Computed values

| Crystal | Symmetry | Case | Functional | Elastic strain energy [meV/atom] | Average in-plane stress (tensile positive) [GPa] |
|---|---|---|---|---|---|
| InTlK4Cl6 | C2/m, No. 12 | +1.5% biaxial strain in the (010) plane | DFT (PBEsol) | 1.359 | 0.463 |